Calculated properties

Task: estimate the r²SCAN result for the v_{Ge}–H_{i} pair in diamond-cubic Ge (at the measured lattice, charge -3).
Answer: Bader charge of Ge (one atom 2.1 Å from the defect's centre) 0.25 e, Bader charge of Ge (one atom 2.2 Å from the defect's centre) 0.10 e, Bader charge of Ge (mean over 2 atoms 2.3 Å from the defect's centre) 0.08 e, Bader charge of Ge (mean over 3 atoms 3.6 Å from the defect's centre) -0.02 e, Bader charge of Ge (mean over 6 atoms 3.9 Å from the defect's centre) -0.02 e and Bader charge of Ge (one atom 4.3 Å from the defect's centre) -0.04 e

Task: estimate the binary-encounter-Bethe (BEB) theory on Hartree-Fock orbitals with an ωB97M-V threshold result for gaseous RuH2F (name: fluorodihydridoruthenium) (remark: not checked against measurements; Hartree-Fock's electronic state may differ from DFT's; a species has a lower, rearranged form).
Answer: total electron-impact ionization cross section at 10 eV 0.0657 Å², total electron-impact ionization cross section at 12 eV 0.314 Å², total electron-impact ionization cross section at 15 eV 1.01 Å², total electron-impact ionization cross section at 20 eV 2.53 Å², total electron-impact ionization cross section at 30 eV 4.70 Å² and total electron-impact ionization cross section at 50 eV 6.48 Å²

Q: What does PBEsol give for Ni2BaGe2 (space group I4/mmm) (r2SCAN structure)?
A: The mean Fermi velocity is 5.46 ×10⁵ m/s.

Task: estimate the r2SCAN+rVV10 result for ilmenite-structured SmScO3 (stress-free, space group R-3) (remark: not checked against measurements; the ilmenite-type cell's phonons weren't tested).
Answer: mean bond length of Sm 2.334 Å, effective coordination number of Sm 5.7, mean bond length of Sc 2.128 Å and effective coordination number of Sc 5.9

Task: estimate the r2SCAN+rVV10 result for monolayer WS2 with an adsorbed Cu_2 cluster (lowest form found, unreacted with the surface) (remark: this method missed its lab check).
Answer: binding energy per atom against isolated adatoms (positive if bound) 0.45 eV, energy to detach one atom as an isolated adatom 0.89 eV, energy per atom relative to the bulk metal 2.24 eV and binding energy per atom against free atoms (positive if bound) 1.89 eV

Task: estimate the transition-state theory on r2SCAN+rVV10 result for the reaction O-H* + Si(nPr)Cl3 → O-Si(nPr)Cl2* + HCl (Si(nPr)Cl3 = trichloro(propyl)silane) on methylated amorphous SiO2 (a model of SiOCH), with 2.8 Si-CH3 and 1.4 OH per nm² (1.45 nm² cell, gas at 10 Pa) (remark: this method missed its lab check on sticking probabilities; one patch of a glass that a learned potential made; the slab may have a lower form).
Answer: Arrhenius activation energy of the reaction from the adsorbed state (250 °C) 1.06 eV, log10 of the prefactor of the reaction from the adsorbed state in s⁻¹ (250 °C) 11.0, log10 of the rate constant of the reaction from the adsorbed state in s⁻¹ (250 °C) 0.8, log10 of the reverse rate constant in s⁻¹ (250 °C) -2.2 and log10 of the reaction probability per collision (250 °C) -11.5

Task: estimate the optB88-vdW//rev-vdW-DF2 result for the reaction Zn(C2H5)* + RhF6* → Zn(C2H5)F* + RhF5* on Rh(111) (remark: this method puts whole depositions too far uphill).
Answer: reaction energy (each species adsorbed separately) -1.34 eV

Task: estimate the r2SCAN+rVV10 result for a single Cu adatom on Mo(110) with Ti in a quarter of its top layer (remark: the added element's arrangement is assumed).
Answer: distance to the nearest Mo atom (at its lowest site) 2.54 Å, height above the clean surface's outermost atom (at its lowest site) 1.84 Å, Bader charge (at its lowest site) -0.34 e and magnitude of its Hirshfeld spin moment (at its lowest site) 0.00 μB

Task: estimate the HSE06 at r2SCAN's lattice result for the F_{i}–O_{i} pair in zincblende Si0.5Ge0.5 (space group F-43m) (an ordered alloy, charge -1, Cs symmetry, local vibrational mode: the highest of 7 found about its light atoms, mainly a stretch of Si-O) (remark: the defect has a further local mode, which wasn't calculated).
Answer: harmonic wavenumber (64-site cell, one k-point) 956 cm-1

Task: estimate the PBEsol on HSE06 geometries result for Mo on Hf's site in monoclinic HfO2 (space group P21/c) (charge -3, spin 1/2, about C1 symmetry, nucleus: Hf with 7 O at 1.99 to 2.41 Å and 1 Mo at 2.74 Å, 2.74 Å from the atom with the most spin) (remark: this charge is never the stable one).
Answer: net spin on the atom (in its Voronoi cell) -0.038 electrons

Q: What does RPBE ΔSCF on r2SCAN+rVV10 geometries give for a C atom (bonded to 3 H and C) of intact adsorbed EtOH on clean (0001) surface of cobalt (coverage 1.19 per nm²) (remark: the hole is probably overscreened in this small cell)?
A: The core-level C 1s binding energy (from the Fermi level, calibrated to one measured line) is 285.10 eV.

Task: estimate the HSE06 result for interstitial H atom in the vicinity of the a-HfO2/a-InGa3Zn2O8 interface (3.8 Å into the amorphous HfO2 from interface 2, bonded to 1 O at charge +1, bonded to 3 Hf at charge -1) (remark: one site in one model; one charge is only metastable; includes a wider rearrangement of the stack; this method missed its lab check).
Answer: transition level above valence band of amorphous InGa3Zn2O8 (+1/-1) 3.72 eV, transition level below conduction band of amorphous InGa3Zn2O8 (+1/-1) -0.86 eV, transition level above valence band of amorphous HfO2 (+1/-1) 3.63 eV and transition level below conduction band of amorphous HfO2 (+1/-1) 1.93 eV

Q: What does scalar-relativistic CCSD(T) give for an isolated pair of neutral Ni and Os atoms (lowest electronic state found, head-on collision, by centre-of-mass energy) (remark: not checked against measurements; lacks spin-orbit coupling, which matters here)?
A: The distance of closest approach (at 30 eV) is 1.303 Å and the distance of closest approach (at 100 eV) is 1.069 Å.

Task: estimate the r2SCAN on r2SCAN+rVV10 geometries result for a surface W atom (bonded to 10 W, and to Si of the adsorbate; level with the adsorbate-free surface's top heavy atom) beside the adsorbed product of the step SiMe3(NMe2) → SiMe3* + NMe2* on clean (110) surface of tungsten (coverage 0.88 per nm²) (remark: the product may have lower forms).
Answer: Bader charge of W (ground state) 0.02 e and Bader charge of W (with the core hole, counting its charge) -0.61 e

Q: What does harmonic transition-state theory on rev-vdW-DF2 give for the reaction SiH2Cl2* → SiH2Cl* + Cl* on Ru(0001) (remark: this method missed its lab check on barriers; it probably has a faster way to split; no saddle was found on the path; a reactant or product has no intact minimum)?
A: The log10 of the backward rate constant in s⁻¹ (300 °C, per site at unit coverages) is -13.7.

Task: estimate the HSE06-D3(BJ)//r2SCAN+rVV10 result for the etch step (*N)2(*NH)SiF + HF(g) → (*N)2SiF2···*NH2 (HF adding across the Si-N back bond (to *NH)) on β-Si3N4(0001) with 6.0 OH and 6.0 NH per nm² (1.50 nm² cell) (remark: not checked against measurements; the surface is metastable, as it has a lower form).
Answer: adsorption energy before reaction (negative if bound) -0.39 eV and reaction energy (from the separated reactants to the product) 0.42 eV